Computed values

BEEF-vdW predicts that ordered SnTe$_{0.75}$S$_{0.5}$Se$_{0.75}$ (Cm, #8) (remark: doubtful: it relaxed to a cell whose proportions differ from the given one's by over 8%) has a formation energy per atom of -0.24 eV per atom. MACE-MPA-0 (machine-learned potential) gives V2Al (I4/mmm) a formation energy per atom of -0.20 eV per atom. AM05 predicts that Mg$_4$LaZn (P4/mmm, #123) has a formation energy per atom of -0.05 eV per atom. RPA@r2SCAN predicts that SnPd$_2$Cu (Fm-3m, #225) has a formation energy per atom of -0.49 eV per atom. GGA-PBEsol predicts that LaZn$_3$In (I4mm, #107) has a formation energy per atom of -0.35 eV per atom. DFT-LDA gives TiTa$_2$Ru$_5$Al$_2$ (P4/mmm, #123) a formation energy per atom of -0.62 eV per atom. SOGGA predicts that Pb$_5$C$_2$Ge$_3$ (Cm, #8) has a formation energy per atom of 0.87 eV per atom. PET-MAD-S 1.6+D3(BJ) (machine-learned potential) predicts that Mg$_2$TaN$_3$ (Cmc2$_1$, #36) has a formation energy per atom of -1.32 eV per atom. MACE-MPA-0 (machine-learned potential) gives In3Al3Sb2As4 (P3m1) a formation energy per atom of -0.25 eV per atom. PET-OMAD-S (machine-learned potential) predicts that Pb3Sn3S2Se4 (P-3m1) has a formation energy per atom of -0.49 eV per atom. r²SCAN predicts that RbCsAg$_3$AuAs$_2$ (Cm, #8) has a formation energy per atom of -0.26 eV per atom. r²SCAN gives Cd2Zn4S3Se3 (P3m1) a formation energy per atom of -0.83 eV per atom. HSE gives SrCu$_2$Al (R-3m, #166) a formation energy per atom of -0.24 eV per atom. RPA@r2SCAN predicts that ordered Mg$_{0.5}$Zn$_{0.5}$O (R-3m, #166) has a formation energy per atom of -2.35 eV per atom. MACE-MPA-0 (machine-learned potential) predicts that Ni3In2Sn (P6/mmm) has a formation energy per atom of -0.22 eV per atom. DFT-LDA gives LaScNi$_2$Ga$_2$ (P-3m1, #164) a formation energy per atom of -0.63 eV per atom.